Simulation summary

Task: estimate the MACE-MPA-0 (machine-learned potential) result for a Bi atom occupying a Sb lattice site in Y₃SbO₇ in Cmcm (substitution level 1/4).
Answer: substitution energy 2.62 eV

Q: What does DFT (r2SCAN) give for BaCuSi(100) surface in P4/nmm (film thickness 10.4 Å)?
A: The mean NN distance is 2.628 Å, the height difference between the highest and lowest nuclei in the film is 8.618 Å and the smallest interatomic separation is 2.261 Å.

Q: What does MACE-MPA-0 (machine-learned potential) give for Ta₂Nb₅Co₆ in R3̄m (remark: without LO-TO splitting)?
A: The highest Γ-point phonon frequency is 267 cm-1.

Q: What does HSE12s+SOC give for a film with its surfaces parallel to the (001) planes of Lu₂ZrO₅ (thickness ≈ 11 Å, indices referred to the ordered cell, La substituted for the outermost Lu)?
A: The calculated lowest direct band-gap energy E_dir is 3.275 eV.

Task: estimate the DFT (r2SCAN) result for the (001) surface of TlAt in Fm-3m (10.5 Å film).
Answer: electron affinity 3.04 eV

Q: What does MACE-MPA-0 (machine-learned potential) give for KFeAs in P4/nmm?
A: The elastic stiffness c44 is 2.70 GPa and the νH is 0.292.

Task: estimate the TM result for a neutral Mg vacancy in MgAl₄O₇ in C2/c (48-atom supercell) (remark: doubtful).
Answer: net spin magnetic moment per cell 0.000 μB and largest single-site spin moment (m_max) 0.547 μB

Q: What does BEEF-vdW give for a F atom occupying an O lattice site (next to 1 Mg, 2 Sn and 1 Zn) in MgZn₃Sn₂O₈ in C2/m (substitution level 1/16)?
A: The calculated largest Eg near the Fermi energy is 1.182 eV and the calculated HOMO-LUMO gap is 0.000 eV.

Q: What does DFT (LDA) give for Mg4Cu2AuGe in C2/m?
A: The mean density of states in a window of roughly ±0.4 eV centred on EF is 0.279 states/eV per atom.

Task: estimate the TM result for a Ga atom occupying a Cd lattice site (site 1 of 3) in Cd₃HgZnS₅ in P1 (substitution level 1/9) (remark: doubtful: it includes the strain energy of another functional's geometry).
Answer: substitution energy 0.49 eV

Q: What does DFT (r2SCAN) give for the (0001) facet of nickel(II) selenide (NiSe) in P6₃/m (film thickness 7.5 Å)?
A: The surface energy per unit area is 0.39 J m-2.

Task: estimate the DFT-PBEsol result for ZrMoSi(010) surface in Pnma (film thickness 5.2 Å).
Answer: surface energy per unit area 2.78 J m-2

Q: What does DFT-PBEsol give for Hf₂ZrTaFe₈ in P3m1?
A: The mean density of states in a window of roughly ±0.4 eV centred on EF is 1.113 states/eV per atom, the spin polarization near the Fermi level is -11.35 %, the Voigt–Reuss–Hill shear modulus is 82.76 GPa, the modulus of elasticity (Hill average) is 215.8 GPa, the elastic stiffness c11 is 281.1 GPa and the elastic stiffness c12 is 124.6 GPa.

Task: estimate the DFT-PBEsol result for the (11-20) surface of CaSn2 in R-3m (11.1 Å film).
Answer: vacuum work function 3.87 eV

Task: estimate the DFT (LDA) result for Ge₃Si₆C(112̄0) surface in R3m (film thickness 7.5 Å).
Answer: calculated electronic band gap 0.00 eV

Task: estimate the r²SCAN+rVV10 result for a Zr atom occupying a Sc lattice site (8-fold site) in Sc₅Te₃ in P6₃/mcm (Zr doping level: 10%).
Answer: mean density of states in a window of roughly ±0.4 eV centred on EF 0.754 states/eV per atom

Q: What does SevenNet-l3i5 (machine-learned potential) give for rock-salt TiN in Fm-3m?
A: The Voigt–Reuss–Hill shear modulus is 140.2 GPa, the modulus of elasticity (Hill average) is 362.3 GPa, the elastic stiffness c11 is 509.6 GPa, the elastic stiffness c12 is 180.6 GPa, the elastic stiffness c44 is 126.0 GPa and the νH is 0.292.
Measurements on it find a shear modulus of 192 GPa (cubic), a Young's modulus of 350 GPa, a C11 of 625 GPa (cubic), a C12 of 165 GPa (cubic), a C44 of 170 GPa (cubic) and a Poisson's ratio of 0.19 (polycrystal, 298 K).

Task: estimate the N12-SX result for magnesium tetraboride (MgB₄) in Pnma.
Answer: calculated largest Eg near the Fermi energy 0.648 eV and calculated HOMO-LUMO gap 0.648 eV

Q: What does SevenNet-l3i5 (machine-learned potential) give for Ca₅MgTe₅S in Cm?
A: The ΔHf is -1.56 eV atom⁻¹.

Task: estimate the hybrid DFT (HSE06) result for a Mo atom occupying a Co lattice site in CoNiSi in Pnma (substitution level 1/8).
Answer: mean density of states in a window of roughly ±0.4 eV centred on EF 0.476 states/eV per atom

Task: estimate the hybrid DFT (HSE06) result for Ni₃PtPd₃Al in C2/c.
Answer: spin polarization near the Fermi level -22.03 % and largest single-site spin moment (m_max) 1.103 μB

Task: estimate the DFT-PBEsol result for the (10-10) surface of CsBr in P63/mmc (12.9 Å film).
Answer: calculated electronic band gap 3.88 eV
As measured, bulk CsBr (Pm-3m) has a band gap of 7.5 eV (mean value).

Q: What does DFT-PBEsol give for a two-dimensional (2D) nanosheet of Ta₄WSe₁₀?
A: The vacuum work function is 5.32 eV.

Task: estimate the SevenNet-0 (machine-learned potential) result for Cd substituting for Ga (site 2 of 3) in Ba2Au3Ga4Ge in C222 (1 in 12).
Answer: substitution energy 0.14 eV